DFT results

Compound  Space group  System  Theory  Lattice parameter a [Å]  Cell parameter along the c axis [Å]  Density [g/cm^3]  avg. NN distance rNN [Å]  Smallest first-neighbour distance of cobalt [Å]  Longest Co–X distance (X = first-shell neighbor) [Å]
HfCoNiSi2 (hafnium cobalt nickel silicide)  I-4m2, tetragonal  +3% uniaxial strain along [001]  GGA-PBE  3.694  9.987  8.586  2.390  2.272  2.272